- Mg2YSc3Pd6 [I4mm, no. 107]: r²SCAN volume per atom 17.8 A^3/atom